Within transition-state theory on r2SCAN+rVV10, a single Al adatom on Al(111) with 25% of the surface-layer atoms replaced by Ir (remark: not checked against measurements; a lower route may have been missed; a lower site may have been missed; the adatom is metastable, as it's lower once it enters or rearranges the surface; the added element's arrangement is assumed) is found to have an adatom-surface atom exchange rate per path at 25 °C of 4.3e+10 s⁻¹ and an adatom-surface atom exchange rate per path at 100 °C of 9.7e+10 s⁻¹.
a single Pt adatom on Cu(100) under 1.5% of biaxial compression was studied in transition-state theory on RPBE with r2SCAN+rVV10's prefactor (remark: not checked against measurements; the prefactor is assumed, and may be tenfold off), where its adatom-surface atom exchange rate per path at 25 °C equals 0.0093 s⁻¹, its adatom-surface atom exchange rate per path at 100 °C equals 7.4 s⁻¹, its adatom-surface atom exchange rate per path at 250 °C equals 15000 s⁻¹ and its adatom-surface atom exchange rate per path at 400 °C equals 1e+06 s⁻¹.
a single germanium atom on the (100) face of tungsten was studied in transition-state theory on RPBE with r2SCAN+rVV10's prefactor (remark: the same calculation in r2SCAN+rVV10 missed its lab check on barriers; the prefactor is assumed, and may be tenfold off), where its adatom-surface atom exchange rate per path at 25 °C equals 3.5e-20 s⁻¹, its adatom-surface atom exchange rate per path at 100 °C equals 1e-13 s⁻¹, its adatom-surface atom exchange rate per path at 250 °C equals 2.5e-06 s⁻¹ and its adatom-surface atom exchange rate per path at 400 °C equals 0.031 s⁻¹.
a single Co adatom on two layers of pseudomorphic Co on Rh(111) was studied in transition-state theory on r2SCAN+rVV10 with PBEsol's prefactor (remark: not checked against measurements; a lower route may have been missed; it's partly embedded in the top layer; the added element's arrangement is assumed; the prefactor is assumed, and may be tenfold off), where its adatom-surface atom exchange rate per path at 25 °C equals 1.7e+08 s⁻¹, its adatom-surface atom exchange rate per path at 100 °C equals 1.4e+09 s⁻¹, its adatom-surface atom exchange rate per path at 250 °C equals 1.6e+10 s⁻¹ and its adatom-surface atom exchange rate per path at 400 °C equals 6.2e+10 s⁻¹.